DFT results

cubic Y2O3 (Ia-3), Cl on O's site, charge 0, spin 1/2, about C1 symmetry, nucleus: Y with 6 O at 2.23 to 2.37 Å, 3.54 Å from the atom with the most spin
functional: DFT-HSE06
remark: hardly checked against measurements for such a metal; the orbital term is left out, and may be large; the isotropic part lacks core polarization
⁸⁹Y isotropic hyperfine coupling constant: -25.2 MHz
Y-89 axial HFCC b (A∥ = a_iso + 2b): -3.18 MHz

beta-Ga2O3, substitutional strontium impurity at the gallium site, charge +1, spin 1, on the Ga site with 6 O at a mean 2.00 Å, about Cs symmetry, nucleus: O with 3 Ga at 1.87 to 2.08 Å, 2.36 Å from the atom with the most spin, mean of 2 alike
functional: r2SCAN on HSE06 geometries
remark: a lower, rearranged state exists
net spin within the atom's Voronoi cell: 0.346 electrons

vanadium nitride V2N (No. 162), substitutional potassium impurity at the vanadium site, rich limits set by the pure elements or spontaneous vacancies, ignoring other compounds
functional: PBEsol on r2SCAN geometries
remark: not checked against measurements
K impurity formation energy in the V-rich limit, referenced to bulk K: 7.15 eV
K impurity formation energy in the N-rich limit, referenced to bulk K: 5.46 eV

4H-SiC, magnesium–oxygen complex (Mg(Si)–O(i)), 4H polytype, charge -1, Cs symmetry, local vibrational mode: the 2nd highest of 2, mostly of atoms other than the defect's O
functional: PBEsol at r2SCAN's lattice
harmonic frequency: 992 cm⁻¹

α-cristobalite SiO2(101) with 4.9 Q³ silanols/nm², Fe atom (in CHFeO2; bonded to 2 O, and to 2 O of the surface) of the adsorbed product of the step O-Fe(C5H5)* + HCOOH → O-Fe(O2CH)* + CpH (earlier: FeCp2 binds at O-H and loses Cp as CpH), coverage 0.61 per nm²
functional: HSE06 ΔSCF on r2SCAN+rVV10 geometries
remark: not checked against measurements; the product may have lower forms; less sure, as electrons probably drifted into a level that the hole pulls down; about the mean of a spin-split line; functionals disagree widely; less sure for a transition metal in a compound
core-level Fe 2p3/2 binding-energy shift (relative to Fe bonded to 10 C in gaseous FeCp2): 3.26 eV

reaction RhCp(CO)* → Rh(Cp)* + CO* on Rh(100)
functional: harmonic transition-state theory on rev-vdW-DF2
remark: this method missed its lab check on barriers
log10 of the reverse rate constant in s⁻¹ at 300 °C, per site at unit coverages: 11.5

AlH3(N(CH3)3) adsorbed on Al-terminated Al3Ti(110) precovered with 15.0 F per nm², 1.4 nm² cell
functional: r2SCAN+rVV10//rev-vdW-DF2
remark: the same calculation in rev-vdW-DF2 missed its lab check on clean surfaces; the surface itself rearranges; the layer rearranges into a lower form than its reference; an adsorbed state may be short-lived; it may split as it lands; may include a further rebuilding of the surface
adsorption energy E_ads (negative = bound): -0.76 eV

perovskite cell of 8 SrTiO3 units with co-substitution of 4 Sr by Bi and 4 Ti by Sc, one quasi-random cell, stress-free, space group Cc, pseudocubic axes a ≤ b ≤ c, single domain at 0 K and fixed strain
functional: DFT (LDA)
remark: the same calculation in r2SCAN+rVV10 missed its lab check; the cell is polar, so this may be a frozen ferroelectric's response; omits the quantum motion that keeps real SrTiO3 non-polar
dielectric constant along a between fields of ±1 MV/cm: 66.6
induced polarization along the a axis at 1 MV/cm for the stiffer field polarity: 5.19 μC/cm²
stored energy density at 1 MV/cm along a (stiffer field polarity): 2.42 J/cm³
change in a-axis polarization from 0 to 1 MV/cm for the field polarity with the larger response: 6.43 μC/cm²
energy stored per unit volume at 1 MV/cm along a, in the more easily polarised sense: 3.01 J/cm³

SiO2/4H-SiC(11-20) interface, Si atom (bonded to 2 O at 1.62 Å and 2 C at 1.78 to 1.91 Å; 2.6 Å from the defect's centre; 0.2 Å into the amorphous SiO2 from the interface) at Si on C's site (charge 0; 2.0 Å into the 4H-SiC from the interface) in a stack
functional: PBEsol ΔSCF on HSE06 geometries
remark: atoms' shifts narrowly missed their lab check; one small model of the interface; the frozen core made Si's shifts 12% too large in test molecules; includes this model's interface dipole
Si 2p XPS chemical shift from the mean binding energy in the defect-free 4H-SiC interior: 0.64 eV
initial-state component of the Si 2p binding-energy shift, referenced to the average peak position inside pristine 4H-SiC: 0.13 eV
screening term in ΔE_B(Si 2p), with the mean line inside the defect-free 4H-SiC taken as zero: 0.51 eV

F_i migration along the (011) twin boundary of C54-phase TiSi2, with a the shortest axis and c the longest
functional: DFT-PBEsol
remark: not checked against measurements; some host atoms leave their sites in the lowest form
minimum migration barrier over directions, relative to the bulk value: 0.92 eV
migration barrier in the easiest direction minus the bulk's, plus the segregation energy: -0.27 eV

gas-phase reaction of Ti(CH3)Cl3 with (CH3)2NNH2 to form Ti(CH3N(CH3)NH)(CH3)Cl2 by proton transfer and HCl elimination
functional: ωB97X-D3(BJ)
newly formed Ti–N bond distance in product 1: 1.85 Å
Mayer's bond order for the new titanium-nitrogen bond in the first-listed product: 1.34
Hirshfeld charge of Ti in the first product: 0.43 e
newly formed H–Cl bond distance in product 2: 1.28 Å
H-Cl Mayer BO (bond formed, product 2): 0.99

amorphous ternary oxide containing indium and gallium in a mole ratio of 1 to 1, O atom (bonded to 1 In and 2 Ga; 2.36 Å from the defect) at an O vacancy (charge +2; the missing O was bonded to 1 In and 2 Ga; nearest metals Ga at 1.9 Å, Ga at 2.1 Å, In at 2.4 Å, In at 3.4 Å and In at 3.6 Å)
functional: LAK on r2SCAN geometries
remark: such values missed their lab check; a learned potential made the glass
electric quadrupole coupling constant C_Q of the O-17 nucleus: 5.66 MHz

amorphous ternary oxide containing gallium and zinc in a mole ratio of 1 to 2, Zn atom (bonded to 4 O at 1.87 to 2.03 Å), defect-free, quenched sample 3
functional: DFT-r2SCAN
remark: such values missed their lab check; a learned potential made the glass; the sign means little, as η is near 1
zinc-67 quadrupolar coupling C_Q: -15.7 MHz
EFG asymmetry parameter η: 0.98

hydroxylated monoclinic HfO2(-111) surface (2.3 terminal OH/nm², 2.3 bridging OH/nm²), C atom (bonded to 3 H and C; 1.9 Å above the adsorbate-free surface's top heavy atom; one of 7 alike) of intact adsorbed Hf(NEt2)4, coverage 0.57 per nm²
functional: r2SCAN+rVV10
remark: at best metastable, as a reacted form is lower
length of the C–H bond: 1.09 Å
interatomic distance between bonded C atoms: 1.53 Å

shorted parallel-plate capacitor made of (0001)-oriented WZ AlN and (111)-oriented, titanium-terminated TiN electrodes, 8 cation planes thick, rock-salt TiN strained to fit the film, abrupt single-domain model, with 1/3 N added for each outermost cation at its top interface, polarized toward the top interface
functional: PBEsol with a finer k-mesh on r2SCAN+rVV10 geometries
remark: not checked against measurements; includes any change in the interface's reconstruction
ΔE(stoichiometric → N-rich interface), with N taken from N2 at 0 K, uncorrected: -1.86 eV per N added

Al(CH3CH(CH2)CH3)3 adsorbed on Al-terminated θ-CuAl2(001) precovered with 7.1 Cl per nm², 1.83 nm² cell
functional: rev-vdW-DF2
remark: this method missed its lab check on clean surfaces; the surface itself rearranges; it may split as it lands
adsorption energy E_ads (negative = bound): -1.11 eV